Relaxed structures from a DFT study of Hf on Pt's site at the 1/2⟨110⟩ 60° dislocation in Pt (Fm-3m)

They can include metastable forms and reference structures, such as a clean host or a free molecule. Learned potentials proposed many of the starting structures, and made any amorphous part.

The defect in the dipole's cell (HfPt629), relaxed in PBEsol with the first 429 atoms held:
630
Lattice="42.2779 0 -0.6929 1.1936 27.1104 0.6847 0 0 8.3149" pbc="T T T"
Pt 40.86 10.074 -0.264
Pt 42.398 12.442 -0.335
Pt 39.259 14.587 -0.259
Pt 14.929 1.365 -0.198
Pt 25.012 7.633 -0.173
Pt 39.349 7.726 -0.17
Pt 36.134 9.88 -0.16
Pt 37.696 12.225 -0.211
Pt 41.211 3.319 -0.053
Pt 37.839 5.403 -0.083
Pt 29.799 7.508 -0.136
Pt 34.577 7.553 -0.115
Pt 31.403 9.778 -0.118
Pt 26.667 9.852 -0.117
Pt 28.278 12.093 -0.078
Pt 32.986 12.081 -0.124
Pt 39.685 1.034 0.012
Pt 23.578 12.271 -0.046
Pt 20.491 14.74 0.061
Pt 6.497 8.136 0.16
Pt 19.104 19.406 0.208
Pt 3.283 10.302 0.276
Pt 1.832 7.935 0.397
Pt 19.376 26.111 0.375
Pt 3.902 3.552 0.641
Pt 0.425 5.613 0.55
Pt 2.385 1.282 0.67
Pt 5.384 5.79 0.67
Pt 7.409 1.505 0.841
Pt 42.799 23.824 0.782
Pt 41.306 21.53 0.872
Pt 17.409 1.259 1.143
Pt 40.049 12.33 1.115
Pt 41.607 14.702 1.062
Pt 12.444 1.446 1.191
Pt 19.124 3.394 1.151
Pt 9.064 3.68 1.159
Pt 20.866 5.542 1.173
Pt 15.929 5.752 1.247
Pt 27.405 7.556 1.227
Pt 22.625 7.728 1.214
Pt 41.734 7.829 1.162
Pt 38.498 9.97 1.181
Pt 35.341 12.139 1.224
Pt 36.91 14.479 1.191
Pt 14.135 3.605 1.255
Pt 35.419 5.313 1.308
Pt 40.266 5.507 1.277
Pt 10.762 5.854 1.346
Pt 32.19 7.507 1.269
Pt 36.963 7.631 1.253
Pt 17.899 7.949 1.26
Pt 13.284 8.148 1.343
Pt 29.034 9.793 1.27
Pt 33.769 9.811 1.255
Pt 24.306 9.941 1.27
Pt 19.616 10.17 1.302
Pt 30.632 12.061 1.289
Pt 25.925 12.167 1.324
Pt 42.171 1.156 1.377
Pt 38.747 3.204 1.353
Pt 8.763 8.133 1.436
Pt 14.958 10.408 1.369
Pt 21.236 12.392 1.36
Pt 16.558 12.638 1.411
Pt 22.828 14.614 1.423
Pt 2.049 26.11 1.411
Pt 7.009 26.345 1.436
Pt 10.299 10.499 1.458
Pt 11.866 12.784 1.473
Pt 18.149 14.861 1.467
Pt 13.451 15.044 1.499
Pt 8.742 15.061 1.545
Pt 19.773 17.083 1.526
Pt 15.062 17.283 1.539
Pt 10.327 17.362 1.539
Pt 7.154 19.589 1.536
Pt 3.893 21.74 1.505
Pt 8.726 21.892 1.52
Pt 5.439 24.047 1.453
Pt 5.625 10.413 1.583
Pt 7.17 12.741 1.56
Pt 4.032 14.919 1.631
Pt 5.595 17.263 1.58
Pt 2.381 19.417 1.591
Pt 16.719 19.502 1.596
Pt 11.931 19.631 1.558
Pt 13.566 21.857 1.617
Pt 10.327 24.161 1.561
Pt 4.186 8.041 1.68
Pt 0.937 10.184 1.742
Pt 2.468 12.557 1.679
Pt 0.869 17.07 1.684
Pt 18.426 21.693 1.653
Pt 15.229 24.049 1.711
Pt 11.971 26.372 1.709
Pt 16.908 26.219 1.792
Pt 2.878 5.714 1.933
Pt 1.406 3.435 2.005
Pt 4.893 1.414 2.082
Pt 41.839 25.987 2.124
Pt 6.46 3.672 2.175
Pt 42.273 19.314 2.337
Pt 42.398 12.442 2.437
Pt 40.791 16.959 2.449
Pt 9.943 1.492 2.474
Pt 40.859 10.074 2.507
Pt 39.259 14.587 2.513
Pt 14.929 1.365 2.573
Pt 16.637 3.508 2.587
Pt 18.411 5.65 2.59
Pt 8.079 5.824 2.644
Pt 29.799 7.508 2.636
Pt 25.012 7.633 2.599
Pt 39.349 7.726 2.602
Pt 20.252 7.835 2.617
Pt 36.134 9.88 2.612
Pt 32.986 12.081 2.648
Pt 37.696 12.225 2.561
Pt 41.211 3.319 2.719
Pt 11.615 3.668 2.662
Pt 37.839 5.403 2.688
Pt 13.394 5.828 2.683
Pt 34.577 7.553 2.657
Pt 15.576 8.061 2.684
Pt 31.403 9.778 2.654
Pt 26.667 9.852 2.654
Pt 21.955 10.049 2.667
Pt 17.285 10.295 2.717
Pt 28.278 12.093 2.694
Pt 23.578 12.271 2.726
Pt 39.685 1.034 2.783
Pt 11.017 8.177 2.773
Pt 12.629 10.482 2.798
Pt 18.898 12.518 2.77
Pt 14.214 12.732 2.826
Pt 20.491 14.74 2.833
Pt 2.986 23.939 2.84
Pt 4.534 26.236 2.789
Pt 6.497 8.136 2.932
Pt 7.97 10.47 2.898
Pt 9.519 12.784 2.899
Pt 15.803 14.967 2.87
Pt 11.096 15.078 2.904
Pt 17.423 17.193 2.923
Pt 7.96 17.331 2.938
Pt 12.695 17.344 2.923
Pt 4.767 19.512 2.939
Pt 9.541 19.634 2.925
Pt 1.466 21.637 2.916
Pt 6.312 21.83 2.886
Pt 11.142 21.902 2.95
Pt 7.883 24.131 2.87
Pt 9.486 26.403 2.935
Pt 3.283 10.302 3.048
Pt 4.817 12.664 3.001
Pt 6.387 15.004 2.968
Pt 3.231 17.173 3.01
Pt 19.104 19.406 2.98
Pt 14.325 19.58 2.967
Pt 15.994 21.783 3.035
Pt 12.779 24.121 3.044
Pt 1.679 14.814 3.077
Pt 17.681 23.958 3.103
Pt 19.376 26.111 3.147
Pt 1.832 7.935 3.169
Pt 14.443 26.308 3.173
Pt 0.425 5.613 3.322
Pt 2.385 1.282 3.441
Pt 3.902 3.552 3.412
Pt 5.385 5.79 3.442
Pt 7.409 1.505 3.613
Pt 41.306 21.53 3.643
Pt 42.799 23.824 3.553
Pt 41.607 14.702 3.833
Pt 17.409 1.259 3.915
Pt 19.124 3.394 3.923
Pt 9.064 3.68 3.931
Pt 20.866 5.543 3.944
Pt 41.734 7.829 3.933
Pt 40.049 12.33 3.886
Pt 12.444 1.446 3.963
Pt 14.135 3.605 4.027
Pt 40.266 5.507 4.048
Pt 15.929 5.752 4.018
Pt 32.19 7.507 4.04
Pt 27.405 7.556 3.998
Pt 36.963 7.631 4.025
Pt 22.625 7.728 3.986
Pt 17.9 7.949 4.032
Pt 29.034 9.793 4.042
Pt 33.769 9.811 4.026
Pt 24.306 9.941 4.042
Pt 38.498 9.97 3.953
Pt 35.341 12.139 3.996
Pt 36.91 14.479 3.962
Pt 42.171 1.156 4.149
Pt 38.747 3.204 4.125
Pt 35.419 5.313 4.079
Pt 10.763 5.854 4.118
Pt 13.284 8.148 4.114
Pt 19.616 10.17 4.074
Pt 14.958 10.408 4.14
Pt 30.632 12.061 4.061
Pt 25.925 12.167 4.095
Pt 21.236 12.392 4.132
Pt 8.763 8.133 4.208
Pt 10.299 10.499 4.23
Pt 16.558 12.638 4.183
Pt 11.866 12.784 4.245
Pt 22.828 14.614 4.195
Pt 18.149 14.861 4.239
Pt 5.439 24.047 4.225
Pt 2.049 26.11 4.182
Pt 7.009 26.345 4.208
Pt 7.17 12.741 4.331
Pt 13.451 15.044 4.271
Pt 8.742 15.061 4.316
Pt 19.773 17.083 4.298
Pt 15.062 17.283 4.311
Pt 10.327 17.362 4.311
Pt 7.153 19.589 4.308
Pt 11.931 19.631 4.33
Pt 3.893 21.74 4.277
Pt 8.726 21.892 4.292
Pt 10.327 24.161 4.332
Pt 5.625 10.413 4.355
Pt 2.468 12.557 4.45
Pt 4.032 14.919 4.403
Pt 5.595 17.263 4.352
Pt 2.381 19.417 4.362
Pt 16.719 19.502 4.367
Pt 18.426 21.693 4.425
Pt 13.566 21.857 4.389
Pt 4.186 8.041 4.452
Pt 0.937 10.184 4.514
Pt 0.869 17.07 4.456
Pt 15.229 24.049 4.482
Pt 11.971 26.372 4.48
Pt 16.908 26.219 4.564
Pt 2.878 5.714 4.705
Pt 1.406 3.435 4.777
Pt 4.894 1.414 4.854
Pt 6.46 3.672 4.947
Pt 41.839 25.987 4.895
Pt 42.273 19.314 5.109
Pt 9.943 1.492 5.246
Pt 42.398 12.442 5.208
Pt 40.791 16.959 5.22
Pt 14.929 1.365 5.345
Pt 40.859 10.074 5.279
Pt 37.696 12.225 5.332
Pt 39.259 14.587 5.284
Pt 16.638 3.508 5.359
Pt 11.615 3.668 5.433
Pt 18.412 5.65 5.362
Pt 8.079 5.824 5.416
Pt 29.799 7.508 5.408
Pt 25.012 7.633 5.37
Pt 34.577 7.553 5.428
Pt 39.349 7.726 5.373
Pt 20.252 7.835 5.389
Pt 31.403 9.778 5.425
Pt 26.667 9.852 5.426
Pt 36.134 9.88 5.384
Pt 21.955 10.049 5.439
Pt 32.986 12.081 5.419
Pt 41.211 3.319 5.491
Pt 37.839 5.403 5.46
Pt 13.394 5.828 5.455
Pt 15.576 8.061 5.456
Pt 11.017 8.177 5.545
Pt 17.285 10.295 5.489
Pt 28.278 12.093 5.466
Pt 23.578 12.271 5.498
Pt 18.898 12.518 5.542
Pt 39.685 1.034 5.555
Pt 12.629 10.482 5.569
Pt 14.214 12.732 5.597
Pt 20.491 14.74 5.604
Pt 15.803 14.967 5.641
Pt 2.986 23.939 5.612
Pt 7.883 24.131 5.642
Pt 4.534 26.236 5.56
Pt 6.497 8.136 5.703
Pt 7.97 10.47 5.67
Pt 9.519 12.784 5.67
Pt 6.387 15.004 5.739
Pt 11.096 15.078 5.675
Pt 17.423 17.193 5.695
Pt 7.96 17.331 5.71
Pt 12.695 17.344 5.695
Pt 4.767 19.512 5.711
Pt 9.541 19.634 5.697
Pt 14.325 19.58 5.739
Pt 1.465 21.637 5.688
Pt 6.312 21.83 5.658
Pt 11.142 21.902 5.722
Pt 9.486 26.403 5.706
Pt 3.283 10.302 5.819
Pt 4.817 12.664 5.772
Pt 1.679 14.814 5.848
Pt 3.231 17.173 5.782
Pt 19.104 19.406 5.751
Pt 15.994 21.783 5.807
Pt 12.779 24.121 5.815
Pt 1.832 7.935 5.94
Pt 17.68 23.958 5.875
Pt 19.376 26.111 5.919
Pt 14.443 26.308 5.944
Pt 0.425 5.613 6.093
Pt 2.385 1.282 6.213
Pt 3.902 3.552 6.184
Pt 5.385 5.79 6.213
Pt 42.799 23.824 6.325
Pt 7.409 1.505 6.384
Pt 41.306 21.53 6.415
Pt 41.607 14.702 6.605
Pt 17.409 1.259 6.687
Pt 12.444 1.446 6.735
Pt 19.124 3.394 6.695
Pt 9.064 3.68 6.702
Pt 20.866 5.543 6.716
Pt 41.734 7.829 6.705
Pt 38.498 9.97 6.725
Pt 40.049 12.33 6.658
Pt 36.91 14.479 6.734
Pt 14.135 3.605 6.798
Pt 40.266 5.507 6.82
Pt 15.929 5.752 6.79
Pt 32.19 7.507 6.812
Pt 27.405 7.556 6.77
Pt 36.963 7.631 6.797
Pt 22.625 7.728 6.758
Pt 17.9 7.949 6.803
Pt 29.034 9.793 6.814
Pt 33.769 9.811 6.798
Pt 24.306 9.941 6.814
Pt 19.616 10.17 6.846
Pt 30.632 12.061 6.832
Pt 35.341 12.139 6.768
Pt 42.171 1.156 6.921
Pt 38.747 3.204 6.897
Pt 35.419 5.313 6.851
Pt 10.762 5.854 6.889
Pt 13.284 8.148 6.886
Pt 14.958 10.408 6.912
Pt 25.925 12.167 6.867
Pt 21.236 12.392 6.904
Pt 8.763 8.133 6.98
Pt 10.299 10.499 7.002
Pt 16.558 12.638 6.954
Pt 11.866 12.784 7.017
Pt 22.828 14.614 6.966
Pt 18.149 14.861 7.011
Pt 13.451 15.044 7.042
Pt 3.893 21.74 7.048
Pt 5.439 24.047 6.996
Pt 2.049 26.11 6.954
Pt 7.009 26.345 6.979
Pt 5.625 10.413 7.126
Pt 7.17 12.741 7.103
Pt 8.742 15.061 7.088
Pt 19.773 17.083 7.07
Pt 5.595 17.263 7.123
Pt 15.062 17.283 7.083
Pt 10.327 17.362 7.083
Pt 2.381 19.417 7.134
Pt 16.719 19.502 7.139
Pt 7.153 19.589 7.08
Pt 11.931 19.631 7.101
Pt 8.726 21.892 7.063
Pt 10.327 24.161 7.104
Pt 4.186 8.041 7.224
Pt 2.468 12.557 7.222
Pt 4.032 14.919 7.174
Pt 0.869 17.07 7.227
Pt 18.426 21.693 7.196
Pt 13.566 21.857 7.16
Pt 0.937 10.184 7.286
Pt 15.229 24.049 7.254
Pt 16.908 26.219 7.336
Pt 11.971 26.372 7.252
Pt 1.406 3.435 7.549
Pt 2.878 5.714 7.477
Pt 4.893 1.414 7.625
Pt 6.46 3.672 7.718
Pt 41.839 25.987 7.667
Pt 42.273 19.314 7.88
Pt 9.943 1.492 8.018
Pt 40.791 16.959 7.992
Pt 16.637 3.508 8.131
Pt 18.411 5.65 8.134
Pt 11.615 3.668 8.205
Pt 8.079 5.824 8.187
Pt 13.393 5.828 8.227
Pt 20.252 7.835 8.16
Pt 15.576 8.061 8.227
Pt 21.955 10.049 8.211
Pt 11.017 8.177 8.317
Pt 17.285 10.295 8.261
Pt 12.629 10.482 8.341
Pt 18.898 12.518 8.314
Pt 4.533 26.236 8.332
Pt 7.97 10.47 8.442
Pt 14.214 12.732 8.369
Pt 9.519 12.784 8.442
Pt 15.803 14.967 8.413
Pt 11.096 15.078 8.447
Pt 6.312 21.83 8.429
Pt 2.986 23.939 8.384
Pt 7.883 24.131 8.414
Pt 4.817 12.664 8.544
Pt 6.387 15.004 8.511
Pt 17.423 17.193 8.467
Pt 7.96 17.331 8.482
Pt 12.695 17.344 8.467
Pt 4.767 19.512 8.483
Pt 9.541 19.634 8.468
Pt 14.325 19.58 8.511
Pt 1.465 21.637 8.46
Pt 11.142 21.902 8.493
Pt 9.485 26.403 8.478
Pt 1.679 14.814 8.62
Pt 3.231 17.173 8.554
Pt 15.994 21.783 8.578
Pt 17.68 23.958 8.647
Pt 12.779 24.121 8.587
Pt 14.443 26.308 8.716
Pt 24.833 0.909 -0.356
Pt 29.761 0.77 -0.285
Pt 19.888 1.139 -0.295
Pt 26.501 3.088 -0.279
Pt 28.163 5.281 -0.192
Pt 23.303 5.441 -0.227
Pt 31.404 2.988 -0.139
Pt 33.004 5.255 -0.097
Pt 29.861 14.348 -0.054
Pt 34.56 14.4 -0.141
Pt 34.724 0.805 -0.024
Pt 36.298 3.099 -0.031
Pt 25.166 14.495 0.011
Pt 31.428 16.628 -0.043
Pt 32.958 18.985 -0.024
Pt 26.762 16.723 0.053
Pt 22.109 16.963 0.12
Pt 28.432 18.97 0.079
Pt 31.12 21.246 0.12
Pt 23.824 19.187 0.164
Pt 25.811 21.388 0.183
Pt 20.867 21.592 0.249
Pt 27.63 23.513 0.176
Pt 29.305 25.678 0.249
Pt 32.664 23.474 0.268
Pt 22.613 23.74 0.269
Pt 24.335 25.87 0.282
Pt 34.304 25.654 0.552
Pt 36.339 21.362 0.71
Pt 39.347 25.864 0.745
Pt 37.828 23.597 0.757
Pt 27.281 0.844 1.049
Pt 39.897 19.208 1.016
Pt 22.362 1.017 1.05
Pt 24.047 3.175 1.098
Pt 38.445 16.841 1.141
Pt 28.946 3.023 1.156
Pt 30.587 5.239 1.244
Pt 25.733 5.356 1.163
Pt 35.229 19.014 1.248
Pt 32.24 0.747 1.251
Pt 33.847 3.015 1.319
Pt 32.211 14.352 1.292
Pt 33.76 16.67 1.289
Pt 37.199 0.909 1.4
Pt 27.51 14.398 1.367
Pt 29.092 16.634 1.395
Pt 30.687 18.926 1.427
Pt 24.437 16.84 1.476
Pt 26.145 19.076 1.511
Pt 28.375 21.289 1.516
Pt 30.134 23.44 1.539
Pt 21.475 19.299 1.577
Pt 33.684 21.328 1.581
Pt 23.318 21.486 1.606
Pt 25.083 23.624 1.617
Pt 26.82 25.756 1.632
Pt 20.134 23.853 1.693
Pt 31.778 25.653 1.722
Pt 21.847 25.993 1.713
Pt 35.282 23.494 1.984
Pt 36.841 25.738 2.092
Pt 38.855 21.428 2.24
Pt 40.328 23.709 2.182
Pt 24.823 0.911 2.414
Pt 29.748 0.772 2.487
Pt 19.886 1.139 2.478
Pt 26.487 3.11 2.494
Pt 21.593 3.278 2.501
Pt 23.303 5.441 2.545
Pt 37.544 19.101 2.499
Pt 31.4 2.983 2.631
Pt 28.164 5.286 2.581
Pt 34.559 14.404 2.631
Pt 36.104 16.734 2.604
Pt 34.722 0.803 2.746
Pt 36.293 3.098 2.738
Pt 33.004 5.251 2.673
Pt 29.861 14.343 2.719
Pt 31.43 16.623 2.73
Pt 32.953 19.008 2.745
Pt 25.166 14.497 2.782
Pt 26.762 16.724 2.825
Pt 22.11 16.963 2.892
Pt 28.428 18.972 2.854
Pt 23.826 19.188 2.935
Pt 31.016 21.27 2.882
Pt 25.814 21.387 2.951
Pt 20.859 21.589 3.022
Pt 27.614 23.514 2.952
Pt 32.673 23.47 3.044
Pt 22.586 23.739 3.042
Pt 29.292 25.681 3.025
Pt 24.325 25.869 3.053
Pt 34.324 25.647 3.329
Pt 36.357 21.36 3.48
Pt 37.853 23.6 3.526
Pt 39.357 25.868 3.517
Pt 27.274 0.853 3.799
Pt 22.361 1.017 3.821
Pt 39.897 19.209 3.789
Pt 28.948 3.024 3.926
Pt 24.048 3.175 3.873
Pt 25.733 5.356 3.939
Pt 38.445 16.842 3.913
Pt 32.247 0.749 4.022
Pt 30.588 5.239 4.016
Pt 35.229 19.014 4.016
Pt 33.85 3.016 4.09
Pt 27.51 14.399 4.139
Pt 32.212 14.353 4.064
Pt 33.76 16.674 4.059
Pt 37.202 0.911 4.171
Pt 29.093 16.637 4.165
Pt 24.437 16.84 4.248
Pt 30.692 18.931 4.185
Pt 26.145 19.077 4.285
Pt 21.475 19.299 4.349
Pt 28.388 21.295 4.288
Pt 33.706 21.335 4.344
Pt 23.319 21.486 4.375
Pt 30.139 23.459 4.368
Pt 25.083 23.625 4.374
Pt 26.819 25.756 4.408
Pt 20.135 23.854 4.469
Pt 31.791 25.66 4.488
Pt 21.848 25.993 4.488
Pt 35.32 23.495 4.751
Pt 36.851 25.742 4.863
Pt 38.852 21.431 5.016
Pt 40.33 23.708 4.957
Pt 24.831 0.91 5.185
Pt 19.888 1.139 5.25
Pt 29.761 0.777 5.256
Pt 26.501 3.089 5.27
Pt 21.595 3.278 5.273
Pt 23.303 5.441 5.318
Pt 37.542 19.102 5.271
Pt 31.407 2.988 5.403
Pt 28.163 5.281 5.353
Pt 33.004 5.255 5.443
Pt 34.56 14.401 5.401
Pt 36.104 16.733 5.375
Pt 34.728 0.808 5.518
Pt 36.3 3.1 5.509
Pt 29.861 14.349 5.491
Pt 31.429 16.63 5.503
Pt 32.959 18.998 5.511
Pt 25.167 14.496 5.554
Pt 26.763 16.725 5.597
Pt 28.433 18.972 5.625
Pt 31.096 21.261 5.635
Pt 22.109 16.963 5.663
Pt 23.824 19.187 5.707
Pt 25.816 21.391 5.714
Pt 27.643 23.515 5.726
Pt 20.868 21.593 5.794
Pt 32.671 23.476 5.812
Pt 22.615 23.741 5.816
Pt 29.305 25.687 5.802
Pt 24.335 25.87 5.824
Pt 34.315 25.652 6.098
Pt 36.338 21.359 6.257
Pt 37.832 23.596 6.305
Pt 39.349 25.864 6.29
Pt 27.297 0.821 6.582
Pt 22.366 1.018 6.593
Pt 24.052 3.173 6.643
Pt 39.896 19.209 6.56
Pt 28.952 3.018 6.698
Pt 25.735 5.352 6.708
Pt 38.445 16.842 6.684
Pt 32.268 0.773 6.798
Pt 30.588 5.24 6.788
Pt 32.212 14.353 6.835
Pt 33.762 16.666 6.831
Pt 35.23 19.007 6.789
Pt 37.2 0.908 6.944
Pt 33.862 3.03 6.862
Pt 27.511 14.4 6.91
Pt 29.095 16.644 6.937
Pt 24.436 16.837 7.02
Pt 30.698 18.949 6.96
Pt 26.139 19.072 7.055
Pt 21.475 19.3 7.121
Pt 28.352 21.278 7.06
Pt 33.678 21.314 7.112
Pt 23.33 21.489 7.148
Hf 30.125 23.393 7.122
Pt 25.12 23.625 7.15
Pt 20.142 23.854 7.239
Pt 26.821 25.761 7.178
Pt 31.771 25.654 7.254
Pt 21.853 25.993 7.258
Pt 35.262 23.491 7.524
Pt 36.832 25.736 7.635
Pt 40.324 23.708 7.727
Pt 38.848 21.43 7.786
Pt 21.594 3.278 8.044
Pt 37.541 19.102 8.044
Pt 36.104 16.732 8.148
